DFT results

1. dissociation of gas-phase CFCl2I⁺ into CCl2I⁺ and F: ωB97M-V//ωB97X-D3(BJ) (remark: not checked against measurements) dissociation energy D_0 2.36 eV
2. gas-phase dissociation Sb(SiMe3)3⁻ → Sb(SiMe3)2 + SiMe3⁻: ωB97M-V//ωB97X-D3(BJ) (remark: not checked against measurements; the ion is at best metastable) dissociation energy D_0 1.41 eV
3. the gas-phase dissociation VO(NH2)⁺ → V(NH2) + O⁺: ωB97M-V//ωB97X-D3(BJ) (remark: not checked against measurements) dissociation energy D_0 12.43 eV
4. gas-phase dissociation InMe(OEt)⁻ → In(OEt) + CH3⁻: ωB97M-V//ωB97X-D3(BJ) (remark: not checked against measurements) dissociation energy D_0 2.38 eV